Formula; Symmetry; System; observed; Functional; Remark; Result
trigonal Cd2 Ra1 Sb2; P-3m1; (10-11) slab, slab thickness = 11.1 Å; -; r2SCAN+SOC; -; ionization potential (IP) 3.63 eV
hexagonal Ag2 Ca1 In1; P63/mmc; (10-10) slab, slab thickness = 12.3 Å; -; r2SCAN; -; theoretical VBM–CBM gap 0.00 eV
hexagonal Mo1 Ni2; P6/mmm; (11-20) slab, slab thickness = 10.1 Å; -; GAM; doubtful: it includes the strain energy of another functional's geometry; E_surf 2.75 J/m2
güggenite (MgCu2O3); -; (010) slab, slab thickness = 18.7 Å; -; PET-OMat-S (machine-learned potential); -; E_surf 1.27 J/m2
orthorhombic Ba3 O9 Pb1 Ti2; Amm2; neutral vacancy on the Ti sublattice (V_Ti), cell size N_atoms = 30; -; DD-RSH-CAM; -; "theoretical energy of the lowest unoccupied state relative to the highest occupied state 1.500 eV; total spin magnetic moment of the cell 4 Bohr magnetons; max. atomic spin moment m_s 0.899 Bohr magnetons"
Sr3LiPd3; Cmcm; -; -; r2SCAN; -; "electronic DOS in a window of about ±0.4 eV centered on the Fermi energy 0.404 states/eV per atom; G_H 19.27 GPa; Hill Young's modulus E_H 50.41 GPa; Poisson's ratio ν_H in the Hill approximation 0.308; polycrystalline P-wave velocity 3.551 km/s; polycrystalline transverse sound velocity 1.870 km/s"
MoRh; P4/mmm; -; -; r2SCAN; -; "electronic DOS in a window of about ±0.2 eV centered on the Fermi energy 0.497 states/eV per atom; average band velocity magnitude at E_F 7.470 10⁵ m/s"
hexagonal Al2 C1 In1; P63/mmc; Pb atom occupying an In lattice site (Pb_In), 1 out of 8; -; HSE06; -; ΔE_sub 0.40 eV
orthorhombic Ag1 In2 Sr1; Cmcm; neutral vacancy on the Sr sublattice (V_Sr), 32-atom cell, μ_i = μ_i(pure element); -; HSE06; doubtful: it includes the strain energy of another functional's geometry; E_form 2.27 eV
orthorhombic Cd1 Hg2 Te3; Cmc21; -; -; AK13; -; electron effective mass 0.05 m0
Y2Cu2Ga; C2/c; (010) surface, 10.8 Å film; -; rMS-RPBEl; doubtful: it includes the strain energy of another functional's geometry; E_surf 1.25 J/m2
PuRh3; Pm-3m; -; -; r2SCAN-L; -; electronic DOS in a window of about ±0.4 eV centered on the Fermi energy 2.703 states/eV per atom
CaSn2Ge2O9; C2; -; -; rigid-ion Morse (force field); doubtful: it relaxed to a cell whose proportions differ from the given one's by over 8%; "maximum zone-centre vibrational frequency of the computational cell 937.7 1/cm; mixing energy relative to CaGe4O9 and CaSn4O9 in the C2 structure 51.27 meV per atom"
cubic ordered K0.5Rb0.5CdF3; Fm-3m; -; -; PBEsol; -; E_f -2.42 eV atom⁻¹
monoclinic Bi1 Ga1 Ge1 Te4; C2/m; free-standing 2D crystal, layer count 1; -; r2SCAN+rVV10; -; electronic DOS in a window of about ±0.2 eV centered on the Fermi energy 0.304 states/eV per atom
Mg2GeO4; Fd-3m; -; Mg2GeO4 (spinel, Fd-3m): optical gap 5.1 eV (film, spectroscopic ellipsometry); r2SCAN+D3(BJ); -; "theoretical maximum gap around the Fermi energy 4.206 eV; theoretical energy of the lowest unoccupied state relative to the highest occupied state 4.206 eV"